DFT results

Crystal, Symmetry, Functional, Result
LaYO3(001)/t-HfO2(100) stack, -, r²SCAN+rVV10, work of separation per unit area 2.59 J m-2; minimum interfacial distance 2.02 angstrom; interface dipole (ID) -1.57 eV
BaZnAsF, "P4/nmm, #129", derived from HSE06 and from an estimate of the branch point (r²SCAN), shifted branch-point energy relative to the valence band maximum 0.139 eV